Calculated properties

With GGA-PBEsol, we obtain for a (100) slab of orthorhombic SnPb [Pmma] (film thickness 11.8 Å) a calculated band gap of 0.0 eV.
With HSE06@PBE, we obtain for trigonal ZnCdMgO₃ [P3m1] a calculated band gap of 2.0 eV.
With PBE0@PBE, we obtain for a (100) slab of tetragonal GeSiO₄ [P4̄2₁m] (film thickness 6.5 Å) a calculated band gap of 5.7 eV.
With PBE0, we obtain for CuAu-ordered InAlAs₂ [P4̄m2] a calculated band gap of 2.1 eV.
Calculations on a (112̄0) slab of rhombohedral ZnCd₃S₂Se₂ [R3m] (film thickness 6.2 Å) with GGA-PBEsol yield a calculated band gap of 1.7 eV.
Calculations on trigonal MoZrTeO₈ [P3m1] with HSE06 hybrid DFT yield a calculated band gap of 4.8 eV.
Calculations on a (111) slab of L12 Zn₃Ti [Pm3̄m] (film thickness 6.7 Å) with revPBE yield a calculated band gap of 0.0 eV.
Calculations on a 2D slab of monoclinic ZnCdCl₄ [C2/m] (2-layer stack) with revPBE+D3(BJ) yield a calculated band gap of 4.0 eV.
Calculations on orthorhombic In₂YN₃ [Immm] with SCAN yield a calculated band gap of 0.9 eV.
Calculations on a (110) slab of monoclinic Ga₄GeS₈ [C2/m] (film thickness 3.5 Å) with PBE+D3(BJ) (remark: doubtful: the cells may differ in a second way, such as a distortion that only some of them made, so their differences needn't come from the stated change) yield a calculated band gap of 1.4 eV.
With GGA-PBEsol, we obtain for the (110) surface of Zr2CN [P4/mmm] (9.2 Å film) a calculated band gap of 0.0 eV.
Calculations on monoclinic TiZrHfGeO₈ [P2] with HSE06 hybrid DFT yield a calculated band gap of 4.7 eV.
Calculations on tetragonal Zn₆VTi [P4/mmm] with PBE+D3(BJ) yield a calculated band gap of 0.0 eV.
When bulk HfSiO4 (amorphous) is measured, the band gap is 6.0 eV. With GGA-PBE, we obtain for the (110) surface of HfSiO4 [I41/amd] (9.4 Å film) a calculated band gap of 4.4 eV.
Measurements on Al0.5In0.5N (alloy, wurtzite, P63mc) find an optical gap of 2.56 eV (film, sputtered on sapphire, degenerate n-type 10^20-10^21 cm-3, Burstein-Moss shifted). With GGA-PBE, we obtain for the (110) surface of InAlN2 [I-42d] (8.4 Å film) a calculated band gap of 0.8 eV.
With r2SCAN+D3(BJ)-ATM, we obtain for a (010) slab of monoclinic NbTaO₅ [P2₁/m] (film thickness 3.8 Å) a calculated band gap of 3.2 eV.